Q: What does optB88-vdW//rev-vdW-DF2 give for the reaction N2H4* → 2 NH2* on Rh(211) precovered with 1.7 (EtCp) per nm² (simulation cell of 1.78 nm² in the surface plane) (remark: the same calculation in rev-vdW-DF2 missed its lab check on clean surfaces' barriers; any barrier to entering the layer is left out)?
A: The energy of the activated complex relative to the reactant in the gas phase is -1.21 eV.

Q: What does r2SCAN give for Ti-site P at the (101) twin boundary in the C54 phase of TiSi2 (one solute atom per 0.80 nm², Miller indices for the setting with short a, intermediate b and long c) (remark: not checked against measurements; the host has moments that may be an artifact)?
A: The solute-induced change in the work of separation per solute atom in the Rice-Wang model, lowest-energy site on either fracture surface (negative = embrittling) is -3.18 eV, the segregation-induced change in ideal work of fracture per unit area, solute at its most stable site on either fracture surface is -0.63 J/m2 and the solute segregation energy to the free surface of TiSi2, substitutional bulk reference, most favourable site on either fracture surface (negative favours segregation) is -3.74 eV.

Task: estimate the r2SCAN result for an O vacancy that has trapped two H in amorphous Ga–Zn oxide of composition Ga:Zn = 1:5 (site mean) (remark: a learned potential made the glass; not checked against measurements).
Answer: vacancy-filling energy per H relative to H2 gas, with charge 0 empty and 0 filled and the Fermi energy at the conduction-band minimum (negative if favorable) -0.14 eV and vacancy-filling energy per H relative to H2 gas, with charge +2 empty and 0 filled and the Fermi energy at the conduction-band minimum (negative if favorable) -0.29 eV

Task: estimate the r2SCAN+rVV10 result for a gain peak (mostly the C-C stretch of CH bonded to two C and Mo) in the infrared difference spectrum (after less before, reacting groups only, field normal to the surface, 20 cm-1 line width) of the step C5H5* → C5H4* + H* (earlier: Cp is adsorbed alone) on bare Mo(110) (1.1 nm² cell) (remark: not checked against measurements; the product may have lower forms).
Answer: ΔI_IR gained per cell (equal-height single line) 4.1 km/mol

Q: What does PBE0-D3(BJ)/SMD//B3LYP-D4 with no outer waters give for the aqueous conversion of [Pb(C2H4NO2)(OH)(H2O)] (distorted seesaw, singlet, ligand bound by 1 amine N and 1 carboxyl O) to [Pb(C2H4NO2)(OH)] (trigonal pyramidal, singlet, ligand bound by 1 amine N and 1 carboxyl O) (balanced by liquid water; ligand, in any protonation state: glycinate) (remark: not checked against measurements)?
A: The standard free energy change ΔG° at 25 °C is -5.0 kJ mol⁻¹.

Q: What does HSE06 on r2SCAN geometries give for an In atom (neighbours O at 2.08, 2.13, 2.21, 2.30 and 2.30 Å; H at 2.09 Å; nearest metal Zn at 3.16 Å; 2.07 Å from the defect) at an O vacancy holding two H (charge 0; as two H on metals; the missing O was bonded to 4 In; nearest metals In at 2.1 Å, In at 2.2 Å, In at 2.5 Å, In at 2.5 Å and Ga at 3.6 Å) in amorphous phase of In-Ga-Zn-O with 3:1:2 cation stoichiometry (remark: such values missed their lab check, which had only other elements; a learned potential made the glass)?
A: The ¹¹⁵In quadrupolar coupling constant C_Q is 236 MHz and the η (EFG) is 0.69.

Task: estimate the rev-vdW-DF2 result for an ordered monolayer of the carboxylic acid C8H8O2 (R-COOH → RCOO* + H*, R = benzyl, H* on a surface anion) on bare SnO2(110) in the rutile structure (2.33 molecules per square nanometre, with 1 in the computational cell) (remark: this kind of calculation missed its lab check; sensitive to the slab's thickness; such tilts were far too large).
Answer: chain tilt with respect to the substrate normal 77 deg

Q: What does RPBE ΔSCF on r2SCAN+rVV10 geometries give for a C atom (in CH3In; bonded to 3 H and In) of reacted InMe3 (split into CH3In (on Ta) and 2 × CH3 (on Ta)) on bare (110)-oriented tantalum surface (adsorption density 0.81 nm⁻²) (remark: its lab check passed, but had no case like this; other products may be lower; a charge-transfer final state, so the main line may lie higher)?
A: The E_B(C 1s) (E_F = 0, calibrated to one experimental line) is 283.74 eV.

Task: estimate the RPBE//r2SCAN+rVV10 result for the reaction O-H* + Ta(NtBu)(NEt2)3 → O-Ta(NtBu)(NEt2)2* + HNEt2 (first ligand exchange) on hydroxylated ZrO2 (monoclinic) (-111), 4.5 bridging OH/nm^2 (1.33 nm² slab cell) (remark: r2SCAN+rVV10 missed its lab check on barriers; a barrierless path may exist).
Answer: transition-state energy relative to the adsorbed state -0.06 eV, apparent barrier referenced to separated reactants 1.98 eV, barrier for the back reaction of the adsorbed products 0.92 eV and E_a,overall incl. desorption (largest energy increase from any state to a later one) 2.04 eV

Task: estimate the rev-vdW-DF2 result for bilayer CdBr2 in antiparallel alignment as it slides from the AbC AcB to the AbC BaC configuration (stacking sequence read from the bottom up, capital letters denote anions) (remark: not checked against measurements).
Answer: a (fixed at the monolayer value) 3.980 Å, change in the electrostatic potential rise from the vacuum below to the vacuum above -6.2 mV, out-of-plane 2D switchable polarisation (magnitude of ΔP_z/2) 0.028 pC/m, C11 component of the monolayer's 2D stiffness tensor 29.0 N/m and C12 component of the monolayer's 2D stiffness tensor 9.5 N/m

Task: estimate the r2SCAN on r2SCAN+rVV10 geometries result for a C atom (bonded to O and 2 C, and to O of the surface) of intact adsorbed hexafluoroacetylacetone (enol) on ZnO(0001) (wurtzite, hydroxylated, 5.6 bridging OH/nm²) (adsorption density 0.92 nm⁻²) (remark: the slab has an unscreened polarization field; a bond of the surface opens).
Answer: Bader atomic charge q(C) in the electronic ground state 1.18 e, Bader charge of C with the core hole (hole charge included) 0.02 e and increase in the adsorbate's Bader electron population with the core hole (an overestimate of the charge transfer) 0.75

Q: What does r2SCAN with half a core hole give for an O atom (neighbours Zn at 1.99 Å (which has 4 O), Zn at 2.00 Å (4 O), Zn at 2.07 Å (4 O), In at 2.33 Å (6 O), In at 2.34 Å (6 O)) in amorphous indium zinc oxide with an atomic In:Zn ratio of 1:5 (pristine structure from quench run 5, 1 eV line broadening, absolute energy scale set by the measured peak of ZnO) (remark: not checked against measurements; a learned potential made the glass)?
A: The O K-edge absorption cross section at the 1st of 2 peaks is 0.95 Mb and the peak absorption cross section at the oxygen K edge (2nd peak out of 2) is 1.38 Mb.